Computed values

- rhombohedral Mg$_2$STe (No. 160): r2SCAN computed band gap 2.07 eV
- orthorhombic MoTi$_3$C$_2$N$_2$ (No. 65): HISS computed band gap 0.00 eV
- CaReF6 (R-3), -2% biaxial strain in the (11-20) plane: HSEsol computed band gap 3.91 eV
- orthorhombic Ni$_3$PdSi$_4$ (No. 38), biaxially strained by +2% in the (100) plane, cell otherwise fixed: vdW-DF-cx computed band gap 0.00 eV
- Hf3ZrO8 (P-43m): HSE06 computed band gap 5.96 eV
- rhombohedral Cd$_4$S$_2$SeTe (No. 160), [1$\bar{1}$00] axis strained uniaxially by -0.75%: HSE06 computed band gap 0.74 eV
- tetragonal GaPdPt$_2$ (No. 123): HSE06 computed band gap 0.00 eV
- monoclinic SnZnAg$_2$S$_4$ (No. 7): r2SCAN computed band gap 1.09 eV
- SrHfV2O8 (C2/m), +1.5% uniaxial strain along [001], other dimensions held: r²SCAN0 computed band gap 5.62 eV
- tetragonal YBaSe$_2$F (No. 123): LDA computed band gap 1.43 eV
- monoclinic Cd$_2$Ba$_4$Sb$_3$P (No. 8): PBE0-1/3 computed band gap 1.97 eV
- Rh5Co (P4/mmm), at 3 GPa: LDA computed band gap 0.00 eV
- AgAu3Br3I (Cm): HSE06 computed band gap 3.66 eV
- palladinite (PdO): r²SCAN50 computed band gap 4.95 eV [lab value: band gap 0.8 eV]
- cubic TiZnF$_6$ (No. 225), biaxially strained by +3% in the (001) plane, cell otherwise fixed: HSE06 computed band gap 6.69 eV
- orthorhombic ThSF$_2$ (No. 59): revM06 computed band gap 5.88 eV